Crystal & System & Method & Remark & E$_{ads}$ (negative for stable adsorption) [eV] \\
\hline
AlMe3 adsorbed on hydroxylated monoclinic HfO2(-111), with 2.3 terminal OH and 2.3 bridging OH per nm² & 0.76 intact molecules per nm² & rev-vdW-DF2//r2SCAN+rVV10 & not checked against measurements; counts from the monomer, though the vapour can be largely dimers & -1.65 \\